Calculated properties

Formula & Symmetry & Case & Functional & Remark & Result \\
\hline
In-Ga-Zn oxide (amorphous, 4:1:1 metal atomic ratio) & - & Zn atom (bonded to 4 O; to 5 O without the defect; 2.39 Å from the defect) at an O vacancy (charge 0; the missing O was bonded to 3 In and 2 Zn; nearest metals In at 1.5 Å, In at 2.3 Å, In at 2.4 Å, Zn at 2.4 Å and Zn at 2.5 Å) & r²SCAN & such values missed their lab check; a learned potential made the glass & ⁶⁷Zn C_Q 18.9 MHz; quadrupole asymmetry parameter η 0.57 \\
hafnium zirconate (HfZrO$_{4}$) & #7 & W–Y complex (W$_{\mathrm{Hf}}$–Y$_{\mathrm{Hf}}$), polar orthorhombic phase, Hf and Zr in alternate (001) planes, charge -1, spin 1, about C1 symmetry, nucleus: Zr with 7 O at 2.04 to 2.31 Å, 3.43 Å from the atom with the most spin & PBEsol on HSE06 geometries & hardly checked against measurements for such a metal; the isotropic part is numerically unsure by about 3 MHz; the isotropic part lacks core polarization & ⁹¹Zr isotropic hyperfine coupling constant -4.79 MHz \\
one molybdenum atom adsorbed on a 1T-phase HfSe$_{2}$ monolayer & - & - & transition-state theory on PBEsol with r2SCAN+rVV10's prefactor & the same calculation in r2SCAN+rVV10 missed its lab check on barriers; the search for paths was incomplete; a saddle lies slightly off the traced path & hop frequency per pathway in the easiest direction at 25 °C 3.8e-05 s⁻¹; hop frequency per pathway in the easiest direction at 100 °C 0.11 s⁻¹; hop frequency per pathway in the easiest direction at 250 °C 940 s⁻¹; hop frequency per pathway in the easiest direction at 400 °C 140000 s⁻¹ \\
clean W(110) & - & surface W atom (bonded to 10 W, and to Ti and Br of the adsorbate; level with the adsorbate-free surface's top heavy atom; one of 4 alike) beside reacted TiBr4 (split into Br2Ti (on W) and 2 × Br (on W)), adsorption density 0.88 nm⁻² & PBEsol ΔSCF on r2SCAN+rVV10 geometries & its lab check passed, but had no case like this; other products may be lower & E$_{B}$(W 4f7/2) (E$_{F}$ = 0, calibrated to one experimental line) 31.12 eV; W 4f7/2 relative binding energy (substrate line set to zero) -0.27 eV \\
the reaction CH3CH2I* → CH2CH2I* + H* on Ru(0001) precovered with 1.3 hfac per nm² & - & 1.59 nm² cell, hfac: hexafluoroacetylacetonate & RPBE//rev-vdW-DF2 & any barrier to entering the layer is left out; a reactant or product has no intact minimum; further bonds break past the saddle & E$_{a}$,app (from the gas-phase reactant) -0.33 eV \\
Mo at the Σ3 (112)[1-10] symmetric tilt grain boundary in fcc Cu & - & substituting for Cu, 1.6 solute atoms per nm² & r²SCAN & the functionals differ on the solute's moment & Mo solute magnetic moment 0.94 μB \\
the reaction CH3OH* → CH2OH* + H* on Rh(211) precovered with 1.7 hfac per nm² & - & 1.78 nm² cell, hfac: hexafluoroacetylacetonate & optB88-vdW//rev-vdW-DF2 & not checked against measurements; the layer has a lower arrangement that the search missed; the search may have missed a lower arrangement of the layer & surface reaction energy ΔE, each adsorbate in its own cell 0.01 eV \\
diamond cubic Si & Fd-3m & Sb on Si's site next to interstitial Si, in its lowest form at each charge & DD-r2SCAN & - & relaxation volume in charge state 0 24.5 Å3; min. slope of formation energy vs. (001) biaxial tensile strain across orientational variants of the defect, charge 0 -307 meV/%; upper bound over defect orientations of the formation energy change per unit tensile biaxial strain in the (001) plane, defect charge 0 41 meV/%; strain derivative of the defect formation energy for uniaxial stress along [110] (tensile strain positive), charge state 0, minimum over defect orientations -187 meV/%; dE_f/dε for uniaxial stress ∥ [110] (ε > 0 in tension, q = 0, max. over orientations) 25 meV/% \\
thermal ALD of CoSi on Co/Si-terminated CoSi(100) from Co(iPr-amd)2, then SiH4 & - & doses: 10 Pa for 2 s then 100 Pa for 10 s, with 5 s purges, iPr-amd: N,N'-diisopropylacetamidinate & a mean-field microkinetic model on RPBE//rev-vdW-DF2 (worse than guessing on published processes) & this model missed its lab check; growth from the precursor alone may be false; the precursor already loosens a ligand as it lands; the model has no sink for the precursor's carbon, so any that stays limits growth; the precursor may be bound too weakly, as this method favours another spin; no growth of CoSi; that may be false, as this functional puts deposition too far uphill & net number of Co atoms deposited per unit area per cycle at 400 °C 0.00 atoms/nm²; net number of Si atoms deposited per unit area per cycle at 400 °C 0.00 atoms/nm² \\
one Pd atom filling a single Ni vacancy 2.1 Å beneath the Al/Ni-terminated (110) facet of NiAl & - & - & rev-vdW-DF2 & this method missed its lab check on pure metals & substitution energy ΔE$_{sub}$ (Pd source: solid Pd, Ni sink: bulk ferromagnetic Ni) -0.27 eV; segregation energy relative to the equivalent site 4.2 Å below the surface (negative if this site is favored) -0.09 eV \\
gaseous BMe2(NSi2H6) & - & name: (disilylamino)dimethylborane & G0W0@ωB97X-D3(BJ)//ωB97X-D3(BJ) & - & binding energy of occupied level 13 counted down from the HOMO, degenerate levels counted once 18.1 eV; binding energy of occupied level 14 counted down from the HOMO, degenerate levels counted once 18.5 eV \\
amorphous indium zinc oxide with an atomic In:Zn ratio of 1:2 & - & Zn atom (bonded to 4 O; 3.40 Å from the defect) at interstitial H (charge -1; as a hydroxyl; nearest metals Zn at 2.2 Å, In at 2.5 Å, Zn at 2.5 Å, Zn at 2.6 Å and Zn at 2.7 Å) & HSE06 on r2SCAN geometries & such values missed their lab check; a learned potential made the glass; it may ionize in a larger cell; metals trap two of the electrons, and in HSE06 such forms are almost never as stable as charge +1; includes a lasting rearrangement of the glass & ⁶⁷Zn C_Q 41.0 MHz \\